Calculated properties

MS2 run on GaB3Sb2P2 in Cmm2 finished: mixing energy relative to GaB3P4 and GaB3Sb4 in the P-43m structure = 108.7 meV atom⁻¹